Calculations on TlBiOSe [C2/m] with DFT-LDA (remark: doubtful: it includes the strain energy of another functional's geometry) yield an enthalpy of formation of -0.65 eV per atom. With DFT-LDA, we obtain for PtNiAl3 [P3m1] (remark: doubtful: it includes the strain energy of another functional's geometry) an enthalpy of formation of -0.82 eV per atom. With PET-OMAD-S (machine-learned potential), we obtain for the gallium aluminum nitride Ga7AlN8 [P3m1] an enthalpy of formation of -0.72 eV per atom. With GGA-PBE, we obtain for LaYO3 [P3m1] an enthalpy of formation of -3.39 eV per atom. With GGA-PBE, we obtain for Ni3Cu3In2 intermetallic [R-3m] an enthalpy of formation of 0.00 eV per atom. With DFT-LDA, we obtain for GaAlB2N4 [Amm2] (remark: doubtful: it includes the strain energy of another functional's geometry) an enthalpy of formation of -1.02 eV per atom. Calculations on MnGa2GeO6 [P-6m2] with GGA-PBE (remark: doubtful: it includes the strain energy of another functional's geometry) yield an enthalpy of formation of -1.47 eV per atom. Calculations on the barium zirconium niobium oxide Ba2ZrNbO6 [P4/mmm] with GGA-PBEsol yield an enthalpy of formation of -3.17 eV per atom. Calculations on PtCuAl2 intermetallic [P4mm] with GGA-PBEsol yield an enthalpy of formation of -0.37 eV per atom. Calculations on the magnesium zinc oxide Mg2Zn3O5 [Imm2] with MACE-MPA-0+D3(BJ) (machine-learned potential) yield an enthalpy of formation of -2.07 eV per atom. With SevenNet-0 (machine-learned potential), we obtain for the lead tin hafnium oxide Pb2SnHfO6 [P4mm] an enthalpy of formation of -2.02 eV per atom. With GGA-PBE, we obtain for FeNi2Sn3 intermetallic [Cmmm] an enthalpy of formation of -0.02 eV per atom. With GGA-PBE, we obtain for In5Sn intermetallic [R32] an enthalpy of formation of 0.02 eV per atom. With SevenNet-0 (machine-learned potential), we obtain for Cu2BrI [P3m1] an enthalpy of formation of -0.29 eV per atom. Calculations on BaSrHf2Ag4Bi4 [R3m] with GGA-PBEsol yield an enthalpy of formation of -0.13 eV per atom. Calculations on the tin titanium zirconium oxide Sn2TiZrO6 [P4/mmm] with DFT-LDA (remark: doubtful: it includes the strain energy of another functional's geometry) yield an enthalpy of formation of -2.56 eV per atom. Calculations on the iridium nickel carbide IrNiC [Fdd2] with GGA-PBE yield an enthalpy of formation of 0.41 eV per atom. With GGA-PBE, we obtain for the chromium manganese telluride CrMnTe2 [Pmma] (optimized starting from Pmc2_1) an enthalpy of formation of -0.07 eV per atom. Calculations on NaOsCa2O6 [Fm-3m] with GGA-PBE yield an enthalpy of formation of -1.79 eV per atom. With r²SCAN, we obtain for CSi3O8 [C2/m] (remark: doubtful: it includes the strain energy of another functional's geometry) an enthalpy of formation of -1.94 eV per atom. With PW91, we obtain for Ru3NiGeSi3 [Pm] an enthalpy of formation of -0.43 eV per atom. Calculations on ScCN [C2/m] with DFT-LDA (remark: doubtful: it includes the strain energy of another functional's geometry) yield an enthalpy of formation of -0.69 eV per atom. Calculations on the zinc indium chromium oxide Zn3InCrO6 [R3m] with PBE+U yield an enthalpy of formation of -1.88 eV per atom. In experiments on AlCu (η2, C2/m), the formation enthalpy is -39.9 kJ/mol. With r²SCAN, we obtain for AlCu intermetallic [R-3m] an enthalpy of formation of -0.12 eV per atom.